Calculated properties

compound & system & functional & remark & result \\
\hline
initially bare Al(110), then modified (added Br: 6.7 per nm²) & recoil ejection of AlBr from the surface, kick along the outward normal to the group AlBr as a whole with ligands that it shared with its neighbours, which has 7 Al-Al, 1 Al-Br and 1 Br-Al bonds to the surface and whose Al lies 2.24 Å below the highest atom, 0.90 nm² cell at 0 K & r2SCAN+rVV10 on r2SCAN geometries & the same calculation in r2SCAN missed its lab check on differences between elements' cohesive energies & energy cost of removing a neutral AlBr group with both fragment and surface held rigid 3.23 eV \\
a shorted capacitor of polar (Pca21) Hf0.5Zr0.5O2 (001) between Ag(111) electrodes & 8 cation planes thick, ordered alloy, fcc Ag strained to fit the film, abrupt single-domain model, polarization counted from cubic fluorite & LDA on r2SCAN+rVV10 geometries & the same calculation in HSE06 missed its lab check & electron injection barrier at the electrode to which the polarization points 1.97 eV; hole barrier height for polarization directed toward the interface 2.02 eV \\
N-adsorbed Rh(100) (θ = 7.0 N/nm², initially adsorbate-free surface) & lateral cell area of 1.15 nm² & RPBE//r2SCAN+rVV10 & r2SCAN+rVV10 missed its lab check on level shifts; r2SCAN+rVV10's magnetism here may be an artefact & φ 5.15 eV; work function change relative to the unmodified surface 0.23 eV \\
sapphire (Al$_2$O$_3$) & Mo in an interstitial position, net magnetization 1 μB (q = +1), 0 μB (q = 0) & HSE06 + one-dimensional multiphonon theory & other routes probably dominate; depends on where the coupling is taken; such values missed their lab check badly, and real capture can be far faster & direct non-radiative multiphonon capture cross-section for electrons at room temperature, defect initially in charge state +1 1.8e-17 cm²; direct non-radiative multiphonon capture cross-section for electrons at 150 K, defect initially in charge state +1 3.1e-17 cm²; direct non-radiative multiphonon capture cross-section for electrons at 450 K, defect initially in charge state +1 1.7e-17 cm²; nonradiative electron capture coefficient at room temperature, direct multiphonon emission, for a center initially in charge state +1 3.5e-10 cm³/s; activation energy of the electron capture cross-section near 300 K, charge state +1 -0.01 eV \\
wurtzite ZnO containing 8.33 at.% cadmium relative to total cations & (0001)-oriented film at -2% epitaxial strain, biaxial, one Zn$_{44}$Cd$_4$O$_{48}$ special quasirandom structure, uniform switching through the hexagonal layered (h-BN-type) phase & r2SCAN & not checked against measurements & ferroelectric switching barrier 334.3 meV per formula unit; energy of the switched state relative to the initial state, with the dopant sites unchanged 0.0 meV per formula unit; spontaneous polarization P$_s$ (half the switched charge along c) 91.6 μC/cm² \\
the aqueous cleavage of the Nb-O bond of NbO(OH)2-ONbO(OH)2 (a cluster model of Nb2O5) by HF with H3O⁺ & 3 further explicit waters, etchant at 1 mol/L, its parts already together, a path on which the metal first binds the new group & r2SCAN-D4/SMD//B3LYP-D4 & this method missed its lab check; the metal has fewer neighbors than in many solids, so may react far more easily than its film; the metal may hold too few waters; ωB97M-V's barriers on metals are below measured ones; forms with a further bridge, which can be much lower, were left out & ΔG‡(25 °C, largest rise from reactants or any earlier minimum) 38.7 kJ mol⁻¹; log10 k (Eyring, per bond, k in s⁻¹, 25 °C, 1 M preassociated etchant) 6.0 \\
amorphous In-Zn-O with In:Zn = 1:2 & O atom (neighbours Zn at 1.95 Å (which has 4 O), Zn at 1.96 Å (4 O), Zn at 2.01 Å (4 O), In at 2.28 Å (7 O)), defect-free, melt-quenched sample 3, broadened by 1 eV, energy scale aligned to the experimental peak of ZnO & LAK with a full core hole on r2SCAN geometries & not checked against measurements; a learned potential made the glass & cross section at the 1st of 3 maxima in the O K-edge NEXAFS spectrum 0.93 Mb; O K-edge absorption cross section at the 2nd of 3 peaks 0.99 Mb; O K-edge absorption cross section at the 3rd of 3 peaks 0.39 Mb \\
reaction Ti(N(CH3)2)4(g) + 2 SiH3Cl(g) → TiSi2(s) + 2 HN(CH3)2(g) + 2 CH3NCH2(g) + 2 H2(g) + 2 HCl(g) & - & CCSD(T) with measured sublimation enthalpies and rev-vdW-DF2's formation energy of the solid & - & ΔH_298K for the reaction 3.17 eV \\